Computed values

When C6H22N4OS3Sn in P-1 is calculated with r2SCAN+rVV10, the EFG V_zz (Sn) is -13.7 ×10²¹ V/m², the tin electric field gradient (EFG) asymmetry parameter is 0.88, the EFG V_zz (O) is -14.2 ×10²¹ V/m², the oxygen electric field gradient (EFG) asymmetry parameter is 0.83, the unsigned quadrupole coupling constant (QCC) of O is 8.81 MHz and the highest O NQR frequency is 2.40 MHz.
We ran r2SCAN on ZnGa in Cmcm and found that its absorption cross section per particle volume (C_abs/V) for a small sphere immersed in water, 400 to 700 nm is 4.1 μm²/μm³ and its absorption cross section per particle volume (C_abs/V) for a small sphere immersed in water, 700 to 1350 nm is 1.5 μm²/μm³.
We ran r2SCAN on LaZn3As3 in Ama2 and found that its average electron effective mass is 0.52 mₑ.
We ran r2SCAN+rVV10 shifted to the HSE06 gap on Ba2ThS6 in P42/nmc and found that its ordinary refractive index at 589 nm is 2.48 and its refractive index along the c axis at 589 nm is 2.36.